Simulation summary

Compound & Symmetry & Case & Theory & Remark & Result \\
\hline
t-Hf0.5Zr0.5O2 (112) slab in vacuum (P42/nmc, 5 cation layers) & - & indexed on a 3.6 × 3.6 × 5.2 Å cell, Hf and Zr in alternate planes, bare & r2SCAN+rVV10 & not checked against measurements; the film left that phase as it relaxed, and what it became depends on the search; the k-mesh can miss a band edge & mean IE of the two faces 6.38 eV; depth of the conduction band minimum below the vacuum level, averaged over both faces 2.66 eV; calculated energy gap (counting any surface states) 3.72 eV \\
hydrogen-terminated Si(110) surface & - & reaction Si3H8(g) + H* → SiH3* + Si2H6(g) (exchange with a surface group; the molecule's Si atom gives one of its own H atoms to the leaving group, and takes the surface's) at a surface Si atom, 1.25 nm² cell & ωB97M-V//r2SCAN+rVV10 & not checked against measurements & surface reaction barrier from the adsorbed reactant, E_act 1.76 eV; apparent barrier referenced to separated reactants 1.33 eV; reverse activation barrier measured from the adsorbed final state 1.79 eV; ΔE‡_overall, largest rise from any state to a subsequent one, desorption step included 1.86 eV \\
clean (0001) facet of α-phase Al2O3 & - & ordered monolayer of the carboxylic acid C3H6O2 (R-COOH → RCOO* + H*, R = ethyl, H* on a surface anion), 3.41 molecules per nm², 2 per cell & r2SCAN+rVV10 on rev-vdW-DF2 geometries & this kind of calculation missed its lab check; such changes were mostly too negative; a surface atom has sunk, which raises the work function, and another form may be as low & surface-dipole contribution to the work function change on coating (vacuum-level step, no band bending) 0.44 eV \\
H + Ne system (two neutral atoms in free space) & - & lowest electronic state found, classical scattering by the repulsive part of the potential, by centre-of-mass energy & scalar-relativistic Hartree-Fock & not checked against measurements & cross section for momentum transfer at an energy of 100 eV 0.405 Å²; cross section for momentum transfer at an energy of 300 eV 0.169 Å²; cross section for momentum transfer at an energy of 1000 eV 0.0475 Å² \\
[CdCl(H2O)5]⁺ in aqueous solution & - & octahedral, singlet & B3LYP-D4/C-PCM with no outer waters & - & bond distance between Cd and Cl 2.485 Å; shortest cadmium–water bond length 2.375 Å; longest Cd–O(H2O) bond 2.391 Å \\
Rh SIA migration along the Σ5(310)[001] STGB in RhAl (CsCl prototype) & - & - & RPBE & not checked against measurements & ΔE_m ([001]) 1.82 eV \\
Pd2In intermetallic & No. 62 & r2SCAN structure, axes b < a < c & LAK & - & resistivity–mean free path product for transport along a, constant-λ approximation 20.5 ×10⁻¹⁶ Ω m²; b-axis ρ₀λ figure of merit in the constant-mean-free-path approximation 11.0 ×10⁻¹⁶ Ω m²; (ρ₀λ)_c, constant mean free path 10.2 ×10⁻¹⁶ Ω m²; ρ×λ figure of merit (constant mean free path, from the isotropic average of the conductivity tensor) 12.6 ×10⁻¹⁶ Ω m² \\
the gas-phase oxidative addition Ni(PF3)3 + NH3 → NiH(NH2)(PF3)3 & - & - & transition-state theory with Eckart tunneling on ωB97M-V//ωB97X-D3(BJ) & this method missed its lab check on rates; needs a change of spin, so may be far slower; may be far slower at low pressure; a path in another spin may be far faster & log_10(reactive collisions/total collisions) at 100 °C for the triplet path in the high-P limit -41.0; log_10(reactive collisions/total collisions) at 200 °C for the triplet path in the high-P limit -33.1; log_10(reactive collisions/total collisions) at 300 °C for the triplet path in the high-P limit -27.9; log_10(reactive collisions/total collisions) at 400 °C for the triplet path in the high-P limit -24.2 \\
low quartz (silicon(IV) oxide) & - & Ag(Si) defect, charge 0, spin 1/2, about C2 symmetry, nucleus: Ag with 4 O at 1.89 to 2.05 Å, part of the defect, 2.05 Å from the atom with the most spin & DD-PBE0 on HSE06 geometries & transition-metal guests' couplings missed their lab check; HSE06, which gave the structure, may spread the hole too far; the orbital term is left out, and may be large & (A_∥ − A_iso)/2 for ¹⁰⁷Ag 33.7 MHz \\
the reaction CCHCHCHO* + O* → CCHCCHO* + OH* on Mo(321) & - & - & optB88-vdW//rev-vdW-DF2 & the same calculation in rev-vdW-DF2 missed its lab check & E_act vs. separately adsorbed reactants 1.75 eV \\
rocksalt zirconium(III) nitride & - & r2SCAN structure & LAK + Boltzmann transport with a constant mean free path & not checked against measurements & transverse orbital magnetoresistance ratio averaged over three axes for field times mean free path of 100 T nm 0.62 %; transverse orbital magnetoresistance ratio averaged over three axes for field times mean free path of 1000 T nm 9.1 %; relative resistivity change from orbital motion in a longitudinal magnetic field, averaged over three axes at Bℓ = 100 T nm 0.41 %; relative resistivity change from orbital motion in a longitudinal magnetic field, averaged over three axes at Bℓ = 1000 T nm 3.7 % \\
EtCOOH adsorbed on bare W(110) & - & coverage 0.88 per nm², intact & rev-vdW-DF2 & the same calculation in r2SCAN+rVV10 missed its lab check & energy of adsorption, negative when adsorption is favorable -1.89 eV \\
t-phase Hf0.5Zr0.5O2 (space group P42/nmc) with 6.25 cation% Y and 6.25 cation% Ta & - & stress-free, one quasi-random Hf14Zr14Y2Ta2O64 cell & r2SCAN+rVV10 & this method missed its lab check & energy referenced to the polar Pca21 structure 37.5 meV per formula unit \\
amorphous Ta2O5 with 4.7 OH per nm² & - & reaction MoCl5 → MoCl4* + Cl* at a full inhibitor layer of butanethiol (bound by BuSH + OH* → C4H9S* + H2O; 3.1 per nm²), 1.27 nm² cell, gas at 10 Pa & transition-state theory on HSE06-D3(BJ)//r2SCAN+rVV10 & not checked against measurements; an unconfirmed saddle; one patch of a glass that a learned potential made; the slab has a lower form; with estimated vibrations & log10 k_fwd (k_fwd in s⁻¹, adsorbed reactant) at 400 °C 9.1 \\
HfO2 & Pca21 & Ta on Hf's site, in its lowest form at each charge & r2SCAN & the supercell may bias an open shell's anisotropy; not checked against measurements & ∂E^f/∂ε_biax, (001) plane, tensile ε > 0, q = -1, E_F = VBM -11 meV/%; ∂E_form/∂ε for [100] uniaxial loading with free lateral relaxation, tensile strain positive, charge -1, Fermi energy at the VBM 26 meV/% \\
amorphous mixed oxide of indium, gallium and zinc in the atomic proportions 2:1:3 & - & O atom (bonded to 1 Ga and 3 Zn; 3.26 Å from the defect) at interstitial H (charge -1; as H on metal; nearest metals Zn at 1.6 Å, Zn at 1.7 Å, In at 2.9 Å, In at 3.1 Å and Zn at 3.3 Å) & LAK on r2SCAN geometries & such values missed their lab check; a learned potential made the glass; usually not the lowest form at this charge & ¹⁷O QCC (C_Q) 1.42 MHz \\